Calculated properties

Zn<sub>4</sub>SeS<sub>2</sub>Te (Pmm2) by HSE06 (remark: doubtful: it includes the strain energy of another functional's geometry) → energy of mixing ΔE<sub>mix</sub> (reference states: Zn<sub>4</sub>Se<sub>3</sub>Te and Zn<sub>4</sub>S<sub>3</sub>Te, both in space group Pmm2) 6.978 meV atom⁻¹